In_Si at the C49-TiSi₂(010)/Si(001) interface, 1.69 × 10¹⁴ atoms per square centimeter by HSE06 (remark: a nearly equal site gives another shift; an idealized interface; the same calculation in r2SCAN failed its lab check) -> electron barrier 0.75 eV, hole barrier 0.40 eV
Ta₅Si₃–ZnO (0001̄) interface by r2SCAN with HSE06 band edges (remark: this method failed its lab check) -> electron barrier -0.06 eV, hole barrier 2.56 eV